Simulation summary

TaH2 (P63mc) was studied in GGA-PBEsol, where its ρ(300 K) equals 14 uOhm cm.
YAgSn (P63mc) was studied in r²SCAN, for the best-conducting or the mean polarisation (remark: above a zero of ε1 at 0.38 eV that is too damped to count), where its energy of the first plasmon for the polarisation of highest conductivity or averaged over polarisations equals 12.88 eV.
The (11-20) surface of SrLa4Ti4O15 (P-3c1) was studied in GGA-PBEsol, where its E_surf equals 1.1 J/m2.
Within r²SCAN+rVV10, KScCl4 (Cmcm) is found to have a formation energy of -2.4 eV atom⁻¹.
Within r²SCAN+rVV10, Mg2Al2PbC2 (P-3m1) is found to have a mass density of 5.31 g/cm^3, an energy above the convex hull of competing phases of 42 meV atom⁻¹, an E_coh per atom of 4.37 eV atom⁻¹ and a DOS(EF) of 0.10 per eV per atom.
Within the Wannier-Mott model (on r²SCAN's masses and permittivity), beta-SbO2 is found to have a Wannier–Mott exciton Rydberg energy Ry* of 0.304 eV and an a_exc (Wannier-Mott) of 4.9 Å.
Within r²SCAN+rVV10, RbCdAs (P4/nmm) is found to have a net spin moment of 0.0 μ_B/atom.
Tl2TeCl6 (R-3) was studied in G₀W₀@r²SCAN, where its computed Eg,dir − Eg (G0W0, no excitonic effects) equals 0.20 eV.
Within r²SCAN, LiNi2Al4 (P4/mmm) is found to have a ρ(300 K) of 6 uOhm cm.
YPt2In (P63/mmc) (wavelength: 633, thickness: 10) was studied in GGA-PBEsol, where its CIE b* equals 5, its chroma C* equals 5, its solar absorptivity of a planar surface equals 40 %, its light transmittance τv of a layer of thickness 10 nm under daylight illumination equals 33 %, its width of the hyperbolic energy window equals 0.00 eV and its reflectance contrast between polarisations at 633 nm equals 7 points.
Na5Bi4Te (Pmmm) was studied in optB86b-vdW, where its mass density equals 5.90 g/cm^3 and its DOS(EF) equals 0.399 per eV per atom.
Within HSE, Rb3H2(OH) (P2/m) is found to have a computed electronic band gap of 4.3 eV.